Calculated properties

Ge(100)-(2×1) with mixed SH/H termination, one SH and one H on every dimer, all SH on a common side of the row, etch step (*Ge)2(*GeH)Ge(SH) + HF(g) + HF(g) → (*Ge)(*GeH)GeF(SH) + *GeH + HF(g) (HF breaking the Ge-Ge back bond, with a second HF as the proton's relay), site Ge starting with bonds to S at 2.26 Å and to Ge at 2.45, 2.46, 2.50 Å, 1.28 nm² cell; r2SCAN+rVV10; r(Ge–F) for the newly formed bond, product 1.77 Å; r(Ge–H) for the newly formed bond, product 1.53 Å